First-principles data

1. In2GaAl2BAs6 in P1, No. 1, P1 chemical order, 55% hetero-pairs: r²SCAN atomic volume 22.8 Å^3/atom
2. RuNi2Pt2Pd in P4/mmm: PET-OMat-S (machine-learned potential) energy difference ΔE with respect to the I-4m2 ordered configuration 13.03 meV/atom